First-principles data

## HgP2 (space group No. 14)
DFT (r2SCAN) results
formation energy per atom: 0.01 eV/atom

## Mo3SCl7 (space group No. 156)
r2SCAN+U+rVV10 shifted to the HSE06 gap results
n(E ⊥ c) at 589 nm: 2.33
c-axis refractive index at 589 nm: 2.17

## In2Zn4La3 (space group No. 12)
DFT (r2SCAN) results
saturation magnetisation μ_0M_s: 0.062 T
spin polarization at the Fermi level: 32 %

## InFeCsH6 (space group No. 149)
DFT (r2SCAN) results
In-site Vzz: 25.7 ×10²¹ V/m²
In quadrupolar asymmetry parameter ηQ: 0.00
In quadrupolar coupling constant CQ (absolute value): 480 MHz
maximum indium nuclear quadrupole resonance (NQR) frequency: 79.9 MHz
H-site Vzz: 1.04 ×10²¹ V/m²
H quadrupolar asymmetry parameter ηQ: 0.38

## MgCu2Zn3 (space group Cmcm)
DFT (r2SCAN) results
plasma frequency: 6.73 eV
square root of the mean-square Fermi velocity: 9.76 ×10⁵ m/s
λ × ρ0: 11.3 ×10⁻¹⁶ Ω m²
lowest plasma frequency ωp: 5.73 eV
largest principal plasma frequency: 7.60 eV
product of bulk resistivity and mean free path (ρ0λ) along the optimal axis: 9.29 ×10⁻¹⁶ Ω m²

## AlNi8Ge2 (space group No. 71)
DFT (r2SCAN) results
n(Ni 3d) per atom summed over filled states: 8.9
barycentre of the filled part of the Ni 3d band referenced to the Fermi energy: -1.90 eV
n(Al 3p) per atom summed over filled states: 2.5
barycentre of the filled part of the Al 3p band referenced to the Fermi energy: -4.04 eV
n(Ge 4s) per atom summed over filled states: 1.5
barycentre of the filled part of the Ge 4s band referenced to the Fermi energy: -9.95 eV

## Au6Cu5Fe (space group No. 71)
DFT (r2SCAN) results
⟨q_Bader⟩(Fe): 0.85 e
⟨q_Bader⟩(Cu): 0.37 e
⟨q_Bader⟩(Au): -0.45 e

## GaIn2Ca (space group No. 139)
DFT (r2SCAN) results
Ca-site Vzz: 0.19 ×10²¹ V/m²
Ca quadrupolar asymmetry parameter ηQ: 0.00
Ca quadrupolar coupling constant CQ (absolute value): 0.190 MHz
maximum calcium nuclear quadrupole resonance (NQR) frequency: 0.041 MHz
Ga-site Vzz: -3.35 ×10²¹ V/m²
Ga quadrupolar asymmetry parameter ηQ: 0.00